First-principles data

When CsPt3CdIn4 (P-4m2) is calculated with r2SCAN+rVV10, the net spin moment is 0.0 Bohr magnetons per atom.

We ran r2SCAN+U+rVV10 on LaCuO3 (Pm-3m) and found that its calculated band-gap energy is 0.4 eV.

When Ca3Al4O9 (Cmm2) is calculated with hybrid DFT (HSE06), the ΔHf is -3.1 eV/atom.

When Y2Te3 (Fddd) is calculated with hybrid DFT (HSE06), the calculated smallest direct gap is 1.29 eV.

We ran DFT (r2SCAN) on the (0001) surface of Ti3Ge2N6 (R-3m) and found that its electron work function is 5.2 eV.

We ran DFT (r2SCAN) on Fe35Ga2Al7Si26 (R-3) and found that its V/N is 10 A^3/atom.

We ran DFT (r2SCAN) on NiPd4Pt8Al (R-3m) and found that its net spin moment is 0.0 Bohr magnetons per atom.

When the (0001) surface of Ti3NbIn2N2 (P3m1) is calculated with DFT (r2SCAN), the Ead of H using r²SCAN is -1.30 eV.

We ran DFT (r2SCAN) on Tl2Ce4O11 (P21/c) and found that its shear elastic modulus is 50 GPa and its Young's modulus is 134 GPa.

When double perovskite Ba2CaIrO6 is calculated with DFT (r2SCAN), the ρ is 6.83 g/cc, the energy above the lowest-energy combination of other phases is -96 meV per atom and the cohesive energy is 5.43 eV/atom.

We ran DFT (r2SCAN) on Ba3PbBi4O12 (P1) and found that its V/N is 17 A^3/atom.

We ran r2SCAN+rVV10 on Cs6Pb5AuBr18 (P-1) and found that its ΔHf is -1.4 eV/atom.

We ran DFT (r2SCAN) on the (11-21) surface of Sc2TeO6 (scandium tellurate) (P321) and found that its surface energy σ is 1.3 J/m^2.

We ran hybrid DFT (HSE06) on Mg4(CN2)N2 (P212121) and found that its calculated smallest direct gap is 3.53 eV, its ρ is 2.63 g/cc and its energy above the lowest-energy combination of other phases is 54 meV per atom.

We ran DFT (r2SCAN) on Rh2ZnGe2 (P-3m1) and found that its V/N is 16 A^3/atom.

Experimentally, Ta2O5 (phase not stated) has a formation enthalpy of -2090 kJ/mol, or -3.09 eV/atom (298 K). We ran DFT (r2SCAN) on Ta2O5 (tantala) (Pnma) and found that its ΔHf is -3.0 eV/atom.

We ran DFT (r2SCAN) on CeBiHf10O24 (P1) and found that its largest local moment is 0.13 μ_B.

When MnNi2Ga4 (R-3m) is calculated with DFT (r2SCAN), the largest local moment is 3.46 μ_B, the spontaneous magnetization is 0.00 T, the magnitude of the spin polarisation P at the Fermi energy is 0.00 % and the E(lowest non-FM order) − E(FM) is -40 meV per magnetic atom.

In the lab, CoAl (B2, Pm-3m) shows a density of 6.14 g/cm³ (from lattice parameters). We ran DFT (r2SCAN) on CoAl (cobalt aluminide) (Imma) (treated as non-magnetic) and found that its ρ is 6.15 g/cc, its cohesive energy is 4.44 eV/atom and its DOS at EF is 0.777 per eV per atom.

We ran r2SCAN+rVV10 on the (11-3) surface of Sr2Pt2In (C2/c) and found that its surface energy σ is 1.0 J/m^2.

When Fe5Si (P-3m1) is calculated with DFT (r2SCAN), the calculated band-gap energy is 0.0 eV.

When CaGeAs (Cmcm) is calculated with r2SCAN+rVV10, the ΔHf is -0.7 eV/atom.

When Nb5V7O30 (P2) is calculated with G0W0@r2SCAN, the calculated QP gap at the G0W0 level is 3.28 eV.

We ran r2SCAN+rVV10 on Tc3As7 (Im-3m) and found that its ΔHf is -0.3 eV/atom.